Co$_6$Al$_5$CdSi$_3$ (P31m) (middle one of the dopant pairs) was studied in HSE06, where its density of states within about 0.4 eV of the Fermi level equals 0.462 states/eV per atom.

Within PBEsol, an Ag-on-Pd substitution in Fe$_3$PtPdNi$_3$ (P4mm) (1/4 substitution) is found to have a density of states within about 0.4 eV of the Fermi level of 1.014 states/eV per atom, a spin polarisation near the Fermi level of -43.48 %, a net spin moment of the cell of 43.04 μB and a largest spin moment on one atom of 2.901 μB.

A Pt-on-Au substitution in auricupride (AuCu$_3$) (1/8 substitution) was studied in LDA, where its density of states within about 0.4 eV of the Fermi level equals 0.275 states/eV per atom.

Within r2SCAN+SOC, Sr$_2$AuAg$_3$Al$_4$ (P$\bar{4}$m2) is found to have a density of states within about 0.4 eV of the Fermi level of 0.458 states/eV per atom.